Computed values

| Compound | Space group | System | Theory | Remark | Surface energy γ [J/m^2] |
|---|---|---|---|---|---|
| triclinic Tl2Re3Cl18 | No. 1 | (011) slab | r2SCAN+rVV10 | may be polar | 0.1 |
| monoclinic Ca4Lu2Mn3Al9 | No. 5 | (110) slab | DFT (r2SCAN) | - | 1.2 |
| trigonal Nb3TeI6Br | No. 156 | (01-11) slab | r2SCAN+rVV10 | - | 0.3 |
| rhombohedral ZrNb2Fe5 | No. 160 | (10-14) slab | DFT (r2SCAN) | - | 2.5 |
| hexagonal LaAg3Sc2O6 | No. 193 | (21-30) slab | DFT (r2SCAN) | - | 0.8 |
| orthorhombic K3AsSe2S2 | No. 62 | (011) slab | DFT (r2SCAN) | - | 0.2 |
| monoclinic NbSe3 | No. 11 | (100) slab | r2SCAN+rVV10 | - | 0.3 |
| Na2Li2AgCl5 | Immm | (105) surface | DFT (r2SCAN) | - | 0.2 |
| monoclinic AuGaSe2 | No. 5 | (001) slab | DFT (r2SCAN) | - | 0.2 |
| CaNbO3 | R3c | (0001) surface | DFT (r2SCAN) | - | 1.0 |
| hexagonal MgV2B6 | No. 194 | (10-11) slab | DFT-PBEsol | - | 3.0 |
| monoclinic LiSiBO4 | No. 7 | (110) slab | DFT (r2SCAN) | - | 1.1 |
| tetragonal LaCr2Th2N6 | No. 139 | (110) slab | DFT-PBEsol | - | 1.5 |
| trigonal K5BaNb6O18 | No. 164 | (01-13) slab | DFT (r2SCAN) | - | 0.9 |
| hexagonal TlAgCd2Te3 | No. 194 | (10-11) slab | r2SCAN+rVV10 | - | 0.3 |
| orthorhombic CrMn2Co3B3 | No. 51 | (311) slab | DFT (r2SCAN) | - | 2.7 |
| rhombohedral Fe6NiIr3 | No. 160 | (10-11) slab | DFT (r2SCAN) | - | 2.4 |
| rhombohedral Fe3AlC | No. 166 | (11-20) slab | DFT (r2SCAN) | - | 2.3 |
| tetragonal KNaRu2O6 | No. 123 | (100) slab | DFT (r2SCAN) | may be polar | 0.8 |
| cubic Cs2MnCl6 | No. 225 | (331) slab | r2SCAN+U+rVV10 | - | 0.2 |
| hexagonal Li3In3Sn5 | No. 186 | (0001) slab | r2SCAN+rVV10 | - | 0.6 |
| hexagonal Ti2MnSb3 | No. 194 | (10-16) slab | DFT (r2SCAN) | - | 1.0 |
| tetragonal SrCu2S2 | No. 141 | (103) slab | DFT (r2SCAN) | - | 0.5 |
| cubic ZrRuSb | No. 216 | (331) slab | DFT (r2SCAN) | - | 1.5 |